Computed values

[r²SCAN+rVV10] Y3CuO6 (C2/m): net spin moment = 0.00 μ_B/atom
[r²SCAN] tetragonal CaMgPt₂ (P4/mmm, tetragonal): E_form = -0.85 eV per atom
[r²SCAN] rhombohedral Na₂Ca(CO₃)₂ (R3̄, rhombohedral): net spin moment = 0.00 μ_B/atom
[isotropic Eliashberg theory in PBEsol] hexagonal BaAuGe (P6̄m2, hexagonal): superconducting critical temperature T_c from the isotropic Eliashberg equations = 6.2 K